DFT results

Formula; Space group; System; Theory; Remark; Result
W2MoSi6 (001) surface; Fmmm; 13.6 Å film; PBEsol; -; electron work function 4.4 eV
Sn3Si8Ge; P31m; neutral vacancy on the Si sublattice (next to 1 Ge and 3 Sn), 36-atom cell, from the pure elements; PBEsol; -; energy of formation 0.8 eV
TaVO5 (010) surface; P2_1/m; 7.4 Å film; PET-OMat-S+D3(BJ) (machine-learned potential); -; surface energy 0.7 J/m²
AlIn5PAs5; Pm; -; r²SCAN; -; electron effective mass m* 0.04 m₀
SnGeBi4Se8; Cm; sheet, 1 layer; r²SCAN+D3(BJ); doubtful; electron affinity 5.7 eV
BaPtSi3; I4mm; neutral interstitial C atom, 25-atom cell; r²SCAN; -; D(E) averaged from about 0.4 eV below to about 0.4 eV above E_F 0.316 states/eV per atom
ordered SnSe1.25S0.75; P1; -; LDA; -; "hole conductivity effective mass (directional harmonic mean) 0.362 m₀; alloy formation enthalpy from the I-42d parent compounds SnS2 and SnSe2 3.717 meV per atom"
RuTe2; Pa-3; neutral Te vacancy, 24-atom cell; r²SCAN; -; D(E) averaged from about 0.4 eV below to about 0.4 eV above E_F 0.268 states/eV per atom
Ga3PAs2; P3m1; neutral vacancy on the As sublattice (site 2 of 2), 24-atom cell, from the pure elements; WC; doubtful: it includes the strain energy of another functional's geometry; energy of formation 3.1 eV
PtTe; R-3m; -; SCAN; -; D(E) averaged from about 0.4 eV below to about 0.4 eV above E_F 0.425 states/eV per atom
ordered Hf0.5Zr0.5C; P4/mmm; -; PBEsol; -; cell volume per atom 12 A^3/atom
WMo3S6Se2; P3m1; neutral vacancy on the Mo sublattice (site 2 of 3), 36-atom cell, from the pure elements; LDA; doubtful: it includes the strain energy of another functional's geometry; energy of formation 5.8 eV